DFT results

interstitial H defect in the near-interface region of model 2 of the SiO₂/Si(001) stack, 0.4 Å into the Si from interface 2, bonded to 2 Si at charge +1, bonded to 1 Si at charge -1 / HSE06 (remark: one site in one model; this method missed its lab check) / isotropic Si-29 hyperfine coupling constant of the atom with the largest spin density, charge state 0 -295.4 MHz